Computed values

compound & space group & case & method & remark & result \\
\hline
gaseous B(OMe) & - & name: methoxoboron & B2GP-PLYP-D3(BJ)//ωB97X-D3(BJ) & not checked against measurements & vertical ionization energy 9.15 eV; adiabatic ionization energy 8.82 eV \\
HF attack on SiHF$_{2}$-H with Si–H cleavage in water & - & associative pathway, 3 additional explicit waters, etchant concentration 1 mol/L & ωB97M-V/C-PCM//B3LYP-D4 & this method missed its lab check; the change with temperature is unreliable & log10 of the Eyring rate per bond in s⁻¹ (80 °C, 1 mol/L of etchant) 2.6 \\
ordered Hf$_{0.5}$Zr$_{0.5}$O$_{2}$ & Pc, #7 & fluorine-on-oxygen substitution paired with a missing oxygen atom (F$_{\mathrm{O}}$–V$_{\mathrm{O}}$), polar orthorhombic phase, Hf and Zr in alternate (001) planes, charge 0, spin 1/2, on the O site with 2 Hf and 1 Zr at a mean 2.11 Å and the O site with 2 Hf and 2 Zr at a mean 2.19 Å, about C1 symmetry, nucleus: Zr with 6 O at 2.05 to 2.27 Å, 3.53 Å from the atom with the most spin & r2SCAN on HSE06 geometries & - & net spin on the atom (in its Voronoi cell) 0.132 electrons \\
GaP & - & gallium–phosphorus divacancy (V$_{\mathrm{Ga}}$–V$_{\mathrm{P}}$), charge +2, spin 1, about Cs symmetry, nucleus: Ga with 4 P at 2.35 to 2.37 Å, 2.35 Å from the atom with the most spin & PBEsol on HSE06 geometries & the isotropic part lacks core polarization & isotropic ⁶⁹Ga hyperfine coupling a -15.1 MHz; axial ⁶⁹Ga hyperfine coupling b (A∥ = a + 2b) 1.09 MHz \\
layered hexagonal (held flat) GaN with Sc on 8.33% of the cation sites & - & clamped to the wurtzite phase's (0001) plane at 0% biaxial strain, one quasi-random Ga44Sc4N48 cell & DFT (r2SCAN) & the same calculation in HSE06 missed its lab check & calculated band gap (counting any defect levels) 2.4 eV \\
Al(CH$_{3}$)$_{3}$_ads → Al(CH$_{3}$)$_{2}$_ads + CH$_{3}$_ads on the Rh(111) slab (areal density of preadsorbed CH$_{3}$ = 3.0 nm⁻²) & - & 1.01 nm² surface supercell & rev-vdW-DF2 & this method missed its lab check on clean surfaces' barriers; the layer rearranges into a higher form than its reference, and a lower one may exist; the search may have missed a lower arrangement of the layer; only an estimate, as no saddle converged & activation barrier from the adsorbed reactant 0.16 eV; energy of the transition state relative to the gas-phase reactant -1.94 eV; energy of the transition state less that on the clean surface, both relative to the gas 0.28 eV \\
a 5-layer stack of WS2 in AbA CaC AbA CaC AbA stacking & - & sites lettered from the bottom, anions in capitals & DFT-LDA & not checked against measurements & calculated band gap 1.0 eV \\
thermal ABC-type ALD of NbSi$_{2}$ (A = Nb(CH$_{3}$)$_{3}$Cl$_{2}$, B = Si$_{2}$Cl$_{6}$, C = H$_{2}$) on Si-terminated NbSi$_{2}$(10$\bar{1}$2) & - & doses: 10 Pa for 2 s then 100 Pa for 10 s then 100 Pa for 10 s, with 5 s purges & a mean-field microkinetic model on rev-vdW-DF2 (worse than guessing on published processes) & this model missed its lab check; the model has no sink for the precursor's carbon, so any that stays limits growth; some by-products' volatility is assumed; saturation is unsure, as dense layers rebuild the surface; no growth of NbSi2, with solid C favoured; that may be false, as this functional puts deposition too far uphill & net Nb growth per cycle (100 °C) 0.00 atoms/nm²; net Si growth per cycle (100 °C) 0.00 atoms/nm²; net Nb growth per cycle (200 °C) 0.0059 atoms/nm²; net Si growth per cycle (200 °C) 0.00 atoms/nm²; net Nb growth per cycle (300 °C) 0.11 atoms/nm²; net Si growth per cycle (300 °C) 0.070 atoms/nm² \\
pyrite-type NiAs$_{2}$ & - & cell and coordinates from the r²SCAN meta-GGA & HSE06 + Boltzmann transport with a constant mean free path & not checked against measurements & transverse orbital magnetoresistance Δρ/ρ (averaged over three axes, with field times mean free path at 100 T nm) 2.7 %; transverse orbital magnetoresistance Δρ/ρ (averaged over three axes, with field times mean free path at 1000 T nm) 120 %; longitudinal orbital magnetoresistance Δρ/ρ (averaged over three axes, with field times mean free path at 100 T nm) 0.44 %; longitudinal orbital magnetoresistance Δρ/ρ (averaged over three axes, with field times mean free path at 1000 T nm) 5.3 % \\
wurtzite GaN with Si on 18.8% of the cation sites and compensating vacancies on 6.25% of the cation sites & - & stress-free, one quasi-random Ga36Si9N48 cell & r2SCAN+rVV10 & - & density 5.500 g/cm³; effective polar phonon frequency (perpendicular to c) 573 cm-1; effective polar phonon frequency (along c) 541 cm-1 \\
anatase-type TiO$_{2}$ & - & (001)-oriented film under +0.5% biaxial strain, space group I41/amd, axes of the ideal anatase cell with a ≤ b & r2SCAN+rVV10 & this method missed its lab check; r2SCAN+rVV10 missed a lab check of how strain shifts anatase's soft mode & soft-mode frequency along a 228 cm-1; soft-mode frequency along b 228 cm-1; soft-mode frequency along c 344 cm-1; soft-mode share of the ionic permittivity along a 0.86; soft-mode share of the ionic permittivity along b 0.86; soft-mode share of the ionic permittivity along c 1 \\
Ti$_{2}$TlC & P6$_{3}$/mmc, #194 & cell and coordinates from the r²SCAN meta-GGA & PBEsol + Boltzmann transport with a constant relaxation time & the same calculation in r2SCAN missed its lab check on Hall coefficients for a constant mean free path; so anisotropic that a polycrystal's value can lie far from the mean & ordinary weak-field Hall coefficient at 295 K (negative if electron-like) (field along a) 1.23 ×10⁻¹⁰ m³/C; ordinary weak-field Hall coefficient at 295 K (negative if electron-like) (field along c) 2.32 ×10⁻¹⁰ m³/C; ordinary weak-field Hall coefficient at 295 K (negative if electron-like) (averaged over directions) 1.59 ×10⁻¹⁰ m³/C \\
formation of [Si(H$_{2}$SiO$_{4}$)(H$_{3}$SiO$_{4}$)(OH)$_{2}$]⁻ and H$_{2}$O from [Si(H$_{2}$SiO$_{4}$)(OH)$_{3}$]⁻ and H$_{4}$SiO$_{4}$ in aqueous media & - & ligand, in any protonation state: silicate & PBE0-D3(BJ)/SMD//B3LYP-D4 with no outer waters & not checked against measurements, and ωB97M-V/SMD's mean absolute error on binding constants is 8.1 log units & log10 of the equilibrium constant at 25 °C 5.0 \\
S substituting for Ni at the Σ9 (221)[1-10] symmetric tilt grain boundary in CsCl-type NiAl & - & substituting for Ni 1.8 Å from the boundary plane, one solute atom per 0.74 nm² & DFT (r2SCAN) & not checked against measurements & segregation energy from a substitutional site in bulk NiAl (negative if bound) -0.48 eV \\
gas-phase reaction MoO(NH2)4 → MoO(NH2)3 + NH2 & - & - & PBE0-D3(BJ) & not checked against measurements & bond dissociation enthalpy at 298 K 201.7 kJ/mol; reaction entropy at 298 K and 1 bar 186 J/(mol K) \\
single N-for-O substitution in an amorphous oxide with cation composition In:Ga:Zn = 3:1:2 & - & - & DFT (r2SCAN) & a learned potential made the glass; not checked against measurements, and a related check on crystals missed & standard deviation over sites of the transition level (+1/-1) 0.23 eV; standard deviation over sites of the transition level above valence band (+1/-1) 0.26 eV \\
near-interfacial nitrogen vacancy in the Si$_{4}$O$_{5}$N$_{2}$/Si(001) system & - & 3.7 Å from interface 2 in a-Si$_{4}$O$_{5}$N$_{2}$, coordinated by 3 Si & hybrid DFT (HSE06) & one site in one model; a metastable level; this method missed its lab check & transition level above valence band of Si (0/-1) 0.83 eV; transition level below conduction band of Si (0/-1) 0.29 eV; transition level above valence band of amorphous Si4O5N2 (0/-1) 3.16 eV; transition level below conduction band of amorphous Si4O5N2 (0/-1) 2.84 eV \\
amorphous Al$_{2}$O$_{3}$ with 7.2 OH per 100 Å² of surface & - & reaction OH* + nPrCOOH → C4H7O2* + H2O (nPrCOOH = butanoic acid), 1.11 nm² surface unit cell & rev-vdW-DF2//r2SCAN+rVV10 & not checked against measurements; one patch of a glass that a learned potential made; other bonds change too; the slab has a lower form & reaction energy (from the separated reactants to the separated products) -0.66 eV; desorption energy of the gaseous product 0.33 eV \\
AlN(0001), with three F for every four top Al atoms & - & surface Al atom (bonded to 3 N, and to Cl of the adsorbate; 1.7 Å below the adsorbate-free surface's top heavy atom) beside reacted AlMe2Cl (split into C2H6Al (on Al and F) and Cl (on Al)), coverage 1.00 per nm² & r2SCAN+rVV10 & the slab has an unscreened polarization field; other products may be lower & shortest bond length Al-N 1.88 Å; longest bond length Al-N 1.91 Å; bond length Al-Cl (to the adsorbate) 2.14 Å \\
amorphous HfO$_{2}$ with 6.7 OH per 100 Å² of surface & - & reaction Hf(NMe2)4 → HfC8H24N4(H)* (in which the surface's O-H bond parts, with what it took from the surface in brackets; Hf(NMe2)4 = tetrakis(dimethylamido)hafnium) at a full inhibitor layer of (diethylamino)trimethylsilane (bound by SiMe3(NEt2) + H* → SiC3H9* + C4H11N; 2.5 per nm²), less one molecule per cell,, 1.19 nm² surface unit cell & rev-vdW-DF2//r2SCAN+rVV10 & not checked against measurements; a product has no bond to the surface, and might desorb; one patch of a glass that a learned potential made & reaction energy (from the separated reactants to the adsorbed products) -0.68 eV \\
the reactant complex of the gas-phase reaction MoCl5 + Si(NH2)4 → Mo(NH2)Cl4 + SiCl(NH2)3 & - & doublet; second reactant: a molecular model of an amino group; surface modeled: silicon nitride & PBE0-D3(BJ)//ωB97X-D3(BJ) & not checked against measurements & enthalpy at 298 K relative to the separated reactants -113.7 kJ/mol \\
a-InGaZnO$_{4}$ (cooling rate 3 K/ps) & - & O atom (bonded to 1 In and 2 Ga at 1.84 to 2.20 Å), undefected host, quenched structure no. 2 & r2SCAN with semicore states & such values missed their lab check; a learned potential made the glass & quadrupole coupling C_Q of ¹⁷O 4.68 MHz \\
gas-phase dissociative ionization e⁻ + Ni(CO)2(NMe3) → Ni(CO)(NMe3) + CO⁺ + 2 e⁻ & - & - & B2GP-PLYP-D3(BJ)//ωB97X-D3(BJ) & not checked against measurements & thermochemical threshold energy at 0 K 15.45 eV \\
4H-SiC & - & Ti$_{\mathrm{i}}$ migration, path: the lowest for long-range travel within one plane, charge +2 & DFT (PBEsol) & the supercell may bias an open shell's anisotropy; not checked against measurements & lowest principal value of the saddle's elastic dipole less the ground state's orientation average (positive if it expands the crystal) -9.8 eV; middle principal value of the saddle's elastic dipole less the ground state's orientation average (positive if it expands the crystal) 0.5 eV; highest principal value of the saddle's elastic dipole less the ground state's orientation average (positive if it expands the crystal) 22.9 eV \\
Mo(NH$_{3}$)F$_{3}$_ads → MoF$_{3}$_ads + NH$_{3}$_ads on Mo$_{2}$N(001) (β phase, Mo/N surface termination) & - & - & rev-vdW-DF2 & - & Mo-N distance in the transition state (breaking bond) 2.80 Å; magnitude of the transition state's imaginary frequency (rigid slab) 113 cm-1; net Bader charge on the adsorbate in the transition state -0.94 e; zero-point correction to the forward barrier -0.04 eV \\
wurtzite GaN with Sc on 33.3% of the cation sites, with the dopants filling whole columns along c & - & stress-free, Ga32Sc16N48 cell & r2SCAN+rVV10 & - & density 5.123 g/cm³; effective polar phonon frequency (perpendicular to c) 541 cm-1; effective polar phonon frequency (along c) 477 cm-1 \\
MeOH adsorbed on bare NiSi(010), in the setting Pnma, whose b is the shortest axis & - & associative (non-dissociative) adsorption at 0.89 nm⁻² & r2SCAN+rVV10 & the thin slab distorts; the surface is metastable, as it has a lower form & shortest bond from adsorbate O to surface Si 1.86 Å; largest change in O-H bond length on adsorption 0.048 Å; largest change in C-O bond length on adsorption 0.040 Å; largest change in C-H bond length on adsorption -0.008 Å \\
the gas-phase dissociation SiMe3(tBu) → SiMe2(tBu) + CH3 & - & - & PBE0-D3(BJ)//ωB97X-D3(BJ) & not checked against measurements & bond dissociation energy at 0 K 3.78 eV \\
gas-phase reaction InMe3(NMe3) → InMe3 + NMe3 & - & - & ωB97M-V//PBE0-D3(BJ) & this method missed its lab check & bond dissociation enthalpy at 298 K 81.9 kJ/mol; Gibbs energy of reaction at 298 K and 1 bar 32 kJ/mol; Gibbs energy of reaction at 500 K and 1 bar -1 kJ/mol; Gibbs energy of reaction at 700 K and 1 bar -34 kJ/mol \\
gas-phase negative ion formation via e⁻ + RhHCl$_{2}$ → RhHCl⁻ + Cl & - & - & B2GP-PLYP-D3(BJ)//ωB97X-D3(BJ) & not checked against measurements; a ground state's spin is unsure & thermochemical threshold energy at 0 K 0.67 eV \\
RuF3 adsorbed on Al-terminated RuAl(100) precovered with 4.7 I per nm² & - & 1.07 nm² cell & optB88-vdW//rev-vdW-DF2 & the same calculation in rev-vdW-DF2 missed its lab check on clean surfaces; an adsorbed state may be short-lived & change in adsorption energy from the clean surface (positive if weaker) -0.01 eV \\
amorphous gallium zinc oxide with an atomic Ga:Zn ratio of 1:2 & - & O atom (bonded to 1 Ga and 2 Zn; 2.86 Å from the defect) at an O vacancy holding one H (charge +1; as H on metal; the missing O was bonded to 4 Zn; nearest metals Zn at 1.8 Å, Zn at 2.0 Å, Zn at 2.5 Å, Zn at 3.0 Å and Ga at 3.0 Å) & LAK on r2SCAN geometries & such values missed their lab check; a learned potential made the glass & quadrupole coupling C_Q of ¹⁷O 4.98 MHz \\